Computed values

At the r²SCAN level, Hf2Al6Si [C2/m] shows a single-crystal elastic constant C11 of 172 GPa, a single-crystal elastic constant C12 of 38.4 GPa, a single-crystal elastic constant C13 of 76.1 GPa, a single-crystal elastic constant C22 of 203 GPa, a single-crystal elastic constant C23 of 101 GPa and a single-crystal elastic constant C33 of 158 GPa.

According to r²SCAN, Y2Pd3AgSn4 [P-4m2] has a single-crystal elastic constant C11 of 123 GPa, a single-crystal elastic constant C12 of 72.3 GPa, a single-crystal elastic constant C13 of 94.5 GPa, a single-crystal elastic constant C33 of 135 GPa, a single-crystal elastic constant C44 of 23.9 GPa and a single-crystal elastic constant C66 of 32.4 GPa.

At the r²SCAN level, La3Ni4Ga2 [C2/m] shows a single-crystal elastic constant C11 of 104 GPa, a single-crystal elastic constant C12 of 67.7 GPa, a single-crystal elastic constant C13 of 71.4 GPa, a single-crystal elastic constant C22 of 138 GPa, a single-crystal elastic constant C23 of 68.0 GPa and a single-crystal elastic constant C33 of 118 GPa.

According to r²SCAN, BaAg2O2 [I41/amd] has a single-crystal elastic constant C11 of 84.9 GPa, a single-crystal elastic constant C12 of 33.8 GPa, a single-crystal elastic constant C13 of 63.8 GPa, a single-crystal elastic constant C33 of 173 GPa, a single-crystal elastic constant C44 of 18.1 GPa and a single-crystal elastic constant C66 of 15.4 GPa.